DFT results

YSi (space group Cmcm), randomly placed Si vacancies, 6.2 per 100 lattice sites, i.e. 12% of the Si sublattice, ferromagnetic initialization by PBEsol (remark: relaxed without spin) => density 4.49 g/cm³, volume change relative to the perfect crystal with the same number of lattice sites (uncertainty at least 0.5 percentage points) -0.3 %
the reaction Ni(EtCp)2* → Ni(cyclo[C(CHCH3)CHCHCHCH])(EtCp)* + H* on Ni/Si-terminated NiSi(111) precovered with 2.6 N(CH3)2 per nm², 1.54 nm² cell by RPBE//rev-vdW-DF2 (remark: any barrier to entering the layer is left out) => energy of the activated complex relative to the reactant in the gas phase 1.72 eV
Mo3Al (space group Pm-3n), Cr3Si-type crystal, [111] tensile test, cell otherwise free to relax by r2SCAN => σ_true at 15% tensile strain 30.3 GPa, σ_true at 17.5% tensile strain 32.5 GPa, σ_true at 20% tensile strain 33.8 GPa, σ_true at 22.5% tensile strain 34.0 GPa, σ_true at 25% tensile strain 32.9 GPa
amorphous In-Ga-Zn-O (In:Ga:Zn = 1:3:6), O atom (bonded to 1 In and 2 Ga; 3.20 Å from the defect) at an O vacancy (charge 0; the missing O was bonded to 1 Ga and 3 Zn; nearest metals Ga at 1.6 Å, Zn at 1.7 Å, Zn at 1.8 Å, Zn at 2.7 Å and Zn at 3.0 Å) by LAK on r2SCAN geometries (remark: such values missed their lab check; a learned potential made the glass) => C_Q(¹⁷O) 4.69 MHz